[HSE06 with spin-orbit coupling where it matters, at 300 K] Ag2MgGeO4 [I-4, tetragonal]: density-of-states mass of the holes in HSE06 = 8.55 mₑ
[HSE06 with spin-orbit coupling where it matters, at 300 K] InS [P31m, trigonal], carriers: holes: density-of-states mass of the holes in HSE06 = 2.96 mₑ
[HSE06 with spin-orbit coupling where it matters, at 300 K] NaCa2Lu2AsS4 [C2/m], carriers: holes: density-of-states mass of the holes in HSE06 = 0.79 mₑ
[HSE06 with spin-orbit coupling where it matters, at 300 K] TiSnO3 [P6_322, hexagonal]: density-of-states mass of the holes in HSE06 = 0.46 mₑ
[HSE06 with spin-orbit coupling where it matters, at 300 K] BeIn2GeN4 [I-4, tetragonal]: density-of-states mass of the holes in HSE06 = 0.96 mₑ
[HSE06 with spin-orbit coupling where it matters, at 300 K] PtS [P42/mmc], carriers: holes: density-of-states mass of the holes in HSE06 = 0.74 mₑ
[HSE06 with spin-orbit coupling where it matters, at 300 K] ordered BaIn2As0.25P1.75 [P3m1, trigonal], carriers: holes: density-of-states mass of the holes in HSE06 = 0.22 mₑ
[HSE06 with spin-orbit coupling where it matters, at 300 K] K4AgPO4 [P21/m], carriers: holes: density-of-states mass of the holes in HSE06 = 1.45 mₑ
[HSE06 with spin-orbit coupling where it matters, at 300 K] ordered W0.5Mo0.5S4 [Amm2, orthorhombic], carriers: holes: density-of-states mass of the holes in HSE06 = 1.36 mₑ